Calculated properties

MgAl2O4 spinel (Fd-3m), Au on Al's site
functional: DFT (r2SCAN)
remark: this charge state isn't settled
distance from the Au atom to its nearest neighbour, O (charge +1): 2.02 Å
displacement of the Au atom from the lattice site (charge +1): 0.02 Å
distance from the Au atom to its nearest neighbour, O (charge -2): 2.11 Å
displacement of the Au atom from the lattice site (charge -2): 0.77 Å
distance from the Au atom to its nearest neighbour, O (charge -4): 2.53 Å
displacement of the Au atom from the lattice site (charge -4): 0.72 Å

gas-phase ligand exchange MoOCl3 + Al(N(CH3)2)3 → MoO(N(CH3)2)Cl2 + Al(N(CH3)2)2Cl
functional: ωB97X-D3(BJ)
reaction entropy at 298 K and 1 bar: 7.6 J/(mol K)
zero-point contribution to the reaction enthalpy: 2.4 kJ/mol